DFT results

bixbyite Y2O3, complex formed by an O monovacancy and a N substitutional on O, charge 0, spin 1/2, about C1 symmetry, nucleus: Y with 5 O at 2.22 to 2.30 Å, with the most spin | r²SCAN on HSE06 geometries | spin-up minus spin-down electron count in the atom's Voronoi cell: 0.233 electrons
c-Si, complex formed by a F interstitial and a substitutional S dopant, charge 0, spin 1/2, about Cs symmetry, nucleus: Si with 4 Si at 2.36 to 2.37 Å, 8.06 Å from the atom with the most spin | PBEsol on HSE06 geometries (remark: probably depends on the cell's size; sensitive to the k-mesh) | spin-up minus spin-down electron count in the atom's Voronoi cell: 0.006 electrons
wurtzite GaN (P63mc), Fe on Ga's site next to Sn on Ga's site, charge +1, spin 5/2, about Cs symmetry, nucleus: Fe with 4 N at 1.95 to 1.99 Å, part of the defect and with the most spin | PBEsol on HSE06 geometries | spin-up minus spin-down electron count in the atom's Voronoi cell: 3.822 electrons
sinoite (Si2N2O), Ni substitutional on Si, charge -2, spin 1, about C1 symmetry, nucleus: Si with 1 O at 1.65 Å and 3 N at 1.65 to 1.75 Å, 3.04 Å from the atom with the most spin | PBEsol on HSE06 geometries | spin-up minus spin-down electron count in the atom's Voronoi cell: 0.008 electrons
rutile SnO2 (P42/mnm), complex formed by a Zn substitutional on Sn and a Ga substitutional on Sn, charge -2, spin 1/2, about Cs symmetry, nucleus: Sn with 6 O at 2.05 to 2.09 Å, 3.63 Å from the atom with the most spin | r²SCAN on HSE06 geometries | spin-up minus spin-down electron count in the atom's Voronoi cell: -0.001 electrons
baddeleyite-type HfO2, complex formed by a F interstitial and a Nb substitutional on Hf, charge +1, spin 1/2, about C1 symmetry, nucleus: Hf with 7 O at 2.04 to 2.24 Å, 4.23 Å from the atom with the most spin | PBEsol on HSE06 geometries | spin-up minus spin-down electron count in the atom's Voronoi cell: 0.006 electrons
corundum (Al2O3), Cd substitutional on Al, charge 0, spin 1/2, about C1 symmetry, nucleus: Cd with 6 O at 2.03 to 2.23 Å, part of the defect, 2.18 Å from the atom with the most spin | DD-PBE0 on HSE06 geometries | spin-up minus spin-down electron count in the atom's Voronoi cell: 0.137 electrons
diamond-cubic Ge, complex formed by a substitutional S dopant and a substitutional B dopant, at the measured lattice, charge 0, spin 1/2, about Cs symmetry, nucleus: Ge with 4 Ge at 2.45 Å, 6.12 Å from the atom with the most spin, mean of 2 alike | r²SCAN on HSE06 geometries | spin-up minus spin-down electron count in the atom's Voronoi cell: 0.022 electrons
rutile TiO2, complex formed by a F substitutional on O and an Al substitutional on Ti, charge +1, spin 1/2, about C1 symmetry, nucleus: Al with 5 O at 1.85 to 1.94 Å and 1 F at 1.92 Å, part of the defect, 1.94 Å from the atom with the most spin | HSE06 | spin-up minus spin-down electron count in the atom's Voronoi cell: -0.006 electrons | net s-electron spin within the atom's projector augmented-wave sphere: -0.002 electrons | p-projected spin magnetization within the atom's PAW sphere: -0.004 electrons | d contribution to the site's PAW-sphere spin magnetisation: -0.001 electrons
ordered Hf0.5Zr0.5O2 (Pc), complex formed by an Y substitutional on Zr and an Al substitutional on Hf, polar orthorhombic phase, Hf and Zr in alternate (001) planes, charge -1, spin 1/2, about C1 symmetry, nucleus: Y with 7 O at 2.13 to 2.45 Å, part of the defect, 2.45 Å from the atom with the most spin | PBEsol on HSE06 geometries (remark: this charge is never the stable one) | spin-up minus spin-down electron count in the atom's Voronoi cell: -0.003 electrons
HfSiO4 (I41/amd), Al on Si's site next to Y on Hf's site, charge -1, spin 1/2, about Cs symmetry, nucleus: Al with 4 O at 1.70 to 1.79 Å, part of the defect, 1.79 Å from the atom with the most spin | DD-PBE0 on HSE06 geometries | spin-up minus spin-down electron count in the atom's Voronoi cell: -0.004 electrons
4H-SiC, complex formed by a P substitutional on Si and a B substitutional on C, 4H polytype, charge +1, spin 1/2, on the quasi-cubic site of C and the quasi-cubic site of Si, about C1 symmetry, nucleus: P with 3 C at 1.82 Å and 1 B at 1.87 Å, part of the defect, 1.87 Å from the atom with the most spin | HSE06 | spin-up minus spin-down electron count in the atom's Voronoi cell: 0.005 electrons | net s-electron spin within the atom's projector augmented-wave sphere: -0.002 electrons | p-projected spin magnetization within the atom's PAW sphere: -0.008 electrons | d contribution to the site's PAW-sphere spin magnetisation: 0.010 electrons
m-ZrO2, complex formed by an Y substitutional on Zr and a Ta substitutional on Zr, charge -1, spin 1/2, about C1 symmetry, nucleus: Zr with 7 O at 2.05 to 2.28 Å, 3.43 Å from the atom with the most spin | PBEsol on HSE06 geometries | spin-up minus spin-down electron count in the atom's Voronoi cell: 0.020 electrons
beta-Si3N4, complex formed by an Al substitutional on Si and an Al substitutional on Si, charge -1, spin 1/2, about Cs symmetry, nucleus: Si with 4 N at 1.74 Å, 3.33 Å from the atom with the most spin, mean of 2 alike | HSE06 | spin-up minus spin-down electron count in the atom's Voronoi cell: 0.000 electrons | d contribution to the site's PAW-sphere spin magnetisation: 0.001 electrons
alpha-quartz SiO2, complex formed by a K interstitial and a C substitutional on O, charge 0, spin 1/2, about C1 symmetry, nucleus: Si with 3 O at 1.61 to 1.62 Å and 1 C at 1.82 Å, 1.82 Å from the atom with the most spin | PBEsol on HSE06 geometries | spin-up minus spin-down electron count in the atom's Voronoi cell: 0.014 electrons
hexagonal La2O3 (P-3m1), Ge on La's site, charge 0, spin 1/2, about C3v symmetry, nucleus: La with 7 O at 2.35 to 2.67 Å, 3.48 Å from the atom with the most spin, mean of 3 alike | PBEsol on HSE06 geometries (remark: this charge is never the stable one) | spin-up minus spin-down electron count in the atom's Voronoi cell: 0.008 electrons
MgO (Fm-3m), Ti substitutional on Mg, charge 0, spin 1, about C2h symmetry, nucleus: Ti with 6 O at 2.14 to 2.19 Å, part of the defect and with the most spin | HSE06 | spin-up minus spin-down electron count in the atom's Voronoi cell: 1.679 electrons | net s-electron spin within the atom's projector augmented-wave sphere: 0.009 electrons | p-projected spin magnetization within the atom's PAW sphere: 0.011 electrons | d contribution to the site's PAW-sphere spin magnetisation: 1.590 electrons
zircon-type ZrSiO4, complex formed by a La substitutional on Zr and a La substitutional on Zr, charge +2, spin 2, about C2 symmetry, nucleus: La with 8 O at 2.30 to 2.73 Å, part of the defect, 4.85 Å from the atom with the most spin, mean of 2 alike | HSE06 (remark: the defect's images may have set the spin's place) | spin-up minus spin-down electron count in the atom's Voronoi cell: 0.009 electrons | net s-electron spin within the atom's projector augmented-wave sphere: 0.001 electrons | p-projected spin magnetization within the atom's PAW sphere: 0.008 electrons | d contribution to the site's PAW-sphere spin magnetisation: -0.001 electrons | atomic f spin population ρf (PAW sphere): 0.001 electrons
tetragonal SrTiO3, Pd substitutional on Ti, charge -1, spin 1/2, about C1 symmetry, nucleus: Sr with 12 O at 2.56 to 2.90 Å, 3.39 Å from the atom with the most spin | r²SCAN on HSE06 geometries (remark: some of the distortion may be the host's own) | spin-up minus spin-down electron count in the atom's Voronoi cell: -0.001 electrons
diamond (C), complex formed by a C self-interstitial and a substitutional As dopant, charge +2, spin 1/2, about Cs symmetry, nucleus: C with 3 C at 1.40 to 1.49 Å and 1 As at 1.82 Å, 2.15 Å from the atom with the most spin | r²SCAN on HSE06 geometries | spin-up minus spin-down electron count in the atom's Voronoi cell: 0.089 electrons
cubic GaAs, complex formed by a Ga-on-As antisite and a B substitutional on Ga, charge -1, spin 1/2, about Cs symmetry, nucleus: As with 4 Ga at 2.45 to 2.46 Å, 4.1 Å from the atom with the most spin, mean of 2 alike | r²SCAN on HSE06 geometries | spin-up minus spin-down electron count in the atom's Voronoi cell: 0.018 electrons